Within WC, PtPdCu6 in #123 (on the lattice of PtNiCu6) is found to have an electronic density of states near the Fermi level (within about 0.2 eV) of 0.417 states/eV per atom.